At the RPBE//rev-vdW-DF2 level, atomic F adsorbed on Ru/Si-terminated CsCl-type RuSi(110) precovered with 14.4 Si per nm² (surface cell area 0.97 nm²) (remark: the same calculation in rev-vdW-DF2 missed its lab check on clean surfaces; the surface itself rearranges) shows an adsorption energy ΔE_ads (exothermic negative) of -4.94 eV and an adsorption energy relative to that on the clean surface (positive = destabilized) of -0.63 eV.
At the rev-vdW-DF2 level, H2O2 adsorbed on Ir(111) precovered with 2.5 Me-amd per nm² (1.61 nm² cell, Me-amd: N,N'-dimethylacetamidinate) (remark: this method missed its lab check on clean surfaces) shows an adsorption energy ΔE_ads (exothermic negative) of -0.87 eV.
According to rev-vdW-DF2, CH3 adsorbed on silicon-terminated NbSi2(10-12) after deposition of 15.6 at./nm² of silicon (surface cell area 1.53 nm²) (remark: this method missed its lab check on clean surfaces; the surface itself rearranges; the layer rearranges into a lower form than its reference; an adsorbed state may be short-lived; the layer has a lower arrangement that the search missed; the layer is metastable) has an adsorption energy ΔE_ads (exothermic negative) of -2.87 eV and an adsorption energy relative to that on the clean surface (positive = destabilized) of -0.32 eV.
At the RPBE//rev-vdW-DF2 level, NO adsorbed on Rh(111) precovered with 1.3 hfac per nm² (1.57 nm² cell, hfac: hexafluoroacetylacetonate) (remark: the same calculation in rev-vdW-DF2 missed its lab check on clean surfaces) shows an adsorption energy ΔE_ads (exothermic negative) of -1.91 eV.
At the RPBE//rev-vdW-DF2 level, chd adsorbed on Ru(0001) precovered with 1.3 dmbd per nm² (1.59 nm² cell, chd: 1,3-cyclohexadiene, dmbd: 2,3-dimethylbutadiene) (remark: the same calculation in rev-vdW-DF2 missed its lab check on clean surfaces) shows an adsorption energy ΔE_ads (exothermic negative) of -0.35 eV.
According to rev-vdW-DF2//r2SCAN+rVV10, CO adsorbed on β-Si3N4(0001) with 6.0 Si-H and 6.0 NH per nm² (coverage 0.67 per nm², intact) (remark: not checked against measurements) has an adsorbate binding energy E_b (more negative = stronger binding) of -0.13 eV.
At the optB88-vdW//rev-vdW-DF2 level, adsorbed WBr5 on tetragonal WSi2(112) (Si termination, 7.2 H/nm² preadsorbed) (surface cell area 1.24 nm²) (remark: the same calculation in rev-vdW-DF2 missed its lab check on clean surfaces; the layer rearranges into a higher form than its reference, and a lower one may exist) shows an adsorption energy ΔE_ads (exothermic negative) of -1.80 eV and an adsorption energy relative to that on the clean surface (positive = destabilized) of 1.59 eV.
At the rev-vdW-DF2 level, CH3(ads) on (Al,Co)-terminated CoAl(110) with CH2CHCH2(ads) already present at 3.3 nm⁻² (surface cell area 0.91 nm²) (remark: this method missed its lab check on clean surfaces) shows an adsorption energy ΔE_ads (exothermic negative) of -2.29 eV and an adsorption energy relative to that on the clean surface (positive = destabilized) of 0.01 eV.
At the r2SCAN+rVV10 level, adsorbed CH4 on clean NiO(100) (undissociated, 0.73 molecules/nm²) (remark: not checked against measurements; no Hubbard U) shows an adsorbate binding energy E_b (more negative = stronger binding) of -0.26 eV.
At the r2SCAN+rVV10 level, BF3 adsorbed on amorphous HfO2 with 6.7 F per nm² (undissociated, 0.84 molecules/nm²) (remark: not checked against measurements; one small patch, and a learned potential made the glass; the surface is metastable, as it has a lower form) shows an adsorbate binding energy E_b (more negative = stronger binding) of -1.69 eV.
According to rev-vdW-DF2, NiCp(NO) adsorbed on Si-terminated NiSi2(111) precovered with 15.6 Ni per nm² (1.15 nm² cell) (remark: this method missed its lab check on clean surfaces) has an adsorption energy ΔE_ads (exothermic negative) of -2.58 eV.
At the HSE06-D3//r2SCAN+rVV10 level, EtSH adsorbed on diamond(111), with one H on each top C atom (coverage 1.14 per nm², intact) (remark: not checked against measurements) shows an adsorbate binding energy E_b (more negative = stronger binding) of -0.34 eV.
According to ωB97M-V//r2SCAN+rVV10, SiMe3(NMe2) adsorbed on Ge(111), with one H on each top Ge atom (coverage 0.80 per nm², intact) (remark: not checked against measurements) has an adsorbate binding energy E_b (more negative = stronger binding) of -0.47 eV.
According to optB88-vdW//rev-vdW-DF2, SiHCl3 adsorbed on a PtSi(011) slab (axes b < a < c), Si-terminated and precovered with 17.7 Pt per nm² (surface cell area 1.58 nm²) (remark: the same calculation in rev-vdW-DF2 missed its lab check on clean surfaces; an adsorbed state may be short-lived; it may split as it lands) has an adsorption energy ΔE_ads (exothermic negative) of -0.73 eV.
According to optB88-vdW//rev-vdW-DF2, Si3H8 adsorbed on Si-terminated MnP-type RhSi(011) (axes b < a < c) precovered with 4.4 CH2CHCH2 per nm² (1.58 nm² cell) (remark: the same calculation in rev-vdW-DF2 missed its lab check on clean surfaces) has an adsorption energy ΔE_ads (exothermic negative) of -0.61 eV.
According to RPBE-D3//r2SCAN+rVV10, WF6 adsorbed on α-quartz SiO2(0001) with 9.7 F per nm² (coverage 0.70 per nm², intact) (remark: not checked against measurements) has an adsorbate binding energy E_b (more negative = stronger binding) of -0.21 eV.